Q: What does r²SCAN+SOC give for tetragonal Ir2ZnGa intermetallic (P4/mmm) (on the lattice of Ir2ZnAl)?
A: The computed band gap is 0.00 eV.